Formula	Symmetry	Case	Theory	Remark	Result
TlGaTeSe	P4/mbm, #127	-	r²SCAN	doubtful: it includes the strain energy of another functional's geometry	formation energy -0.6 eV/atom
Ti2CO2	I4/mmm	-	r²SCAN+rVV10	-	N(E) within ~0.2 eV of E_F 0.087 states/eV per atom
ScB5N6	P3m1, #156	-	GGA-PBE	-	computed minimum vertical band gap 1.913 eV
tantalum vanadium oxide (TaVO5)	P21/m, #11	at a pressure of 1.5 GPa	GGA-PBEsol	-	m_h* (harmonic average over directions) 2.551 m0
Si3Ge2Sn	P3m1, #156	+1% biaxial strain in (0001), no Poisson relaxation	GW (G0W0 from PBE)	-	computed minimum vertical band gap 0.518 eV
Ni-Ag compound NiAg3	I4/mmm, #139	-	GGA-PBE	-	lowest ω_opt(Γ) (< 0 if imaginary) 108.4 cm⁻¹
Ba2HgAl2O6	R-3m	-	AM05	-	computed minimum vertical band gap 1.009 eV
calcium gallium phosphide (CaGa2P2)	P63/mmc, #194	-	PET-OMAD-S (machine-learned potential)	-	G_H 45.81 GPa; E_Hill 111.8 GPa; stiffness matrix element C11 135.1 GPa; stiffness matrix element C12 39.43 GPa; stiffness matrix element C13 33.59 GPa; stiffness matrix element C33 117.0 GPa